Calculations on the reaction Si-H + NH3 → Si-NH2 + H2 of one molecule with one Si-H bond in a-SiCN:H with 39 at.% H (modeled as Si36N22C28H54) (at one 1.49 Å bond picked as typical, with the attacked Si bonded to 1 H and 3 C, and the leaving H to 1 Si, with the molecule beside it, before it reacts) with r2SCAN+rVV10 (remark: the glass is a bond-switching model) yield a distance from the attacked Si to the leaving H of 1.50 Å, a distance from the attacked Si to the molecule's N of 3.87 Å, a distance from the molecule's N to the transferred H of 1.02 Å and a distance from the leaving H to the transferred H of 3.31 Å.
Calculations on the reaction Si-H + CH3OH → Si-OCH3 + H2 of one molecule with one Si-H bond in hydrogenated amorphous silicon nitride (SiN:H) with 20% H (modelled as Si44N62H26) (at one 1.49 Å bond picked for a low product, with the attacked Si bonded to 1 H and 3 N, and the leaving H to 1 Si, with the molecule beside it, before it reacts) with r2SCAN+rVV10 (remark: the glass is a bond-switching model) yield a distance from the attacked Si to the leaving H of 1.48 Å, a distance from the attacked Si to the molecule's O of 3.66 Å, a distance from the molecule's O to the transferred H of 0.97 Å and a distance from the leaving H to the transferred H of 3.14 Å.
Calculations on the reaction Si-H + NH3 → Si-NH2 + H2 of one molecule with one Si-H bond in non-crystalline SiC hydrogenated to 42 at.% H (cell formula Si40C44H60) (at one 1.49 Å bond picked as typical, with the attacked Si bonded to 2 H and 2 C, and the leaving H to 1 Si, with the molecule beside it, before it reacts) with r2SCAN+rVV10 (remark: the glass is a bond-switching model) yield a distance from the attacked Si to the leaving H of 1.50 Å, a distance from the attacked Si to the molecule's N of 3.80 Å, a distance from the molecule's N to the transferred H of 1.02 Å and a distance from the leaving H to the transferred H of 2.31 Å.
Calculations on the reaction Si-H + H2O → Si-OH + H2 of one molecule with one Si-H bond in a-Si:H with 10 at.% H (H12Si108 model) (at one 1.49 Å bond picked as typical, with the attacked Si bonded to H at 1.49, H at 1.49, Si at 2.34 and Si at 2.36 Å, and the leaving H to 1 Si, with the molecule beside it, before it reacts) with r2SCAN+rVV10 (remark: a learned potential made the glass) yield a distance from the attacked Si to the leaving H of 1.49 Å, a distance from the attacked Si to the molecule's O of 2.87 Å, a distance from the molecule's O to the transferred H of 0.98 Å and a distance from the leaving H to the transferred H of 2.12 Å.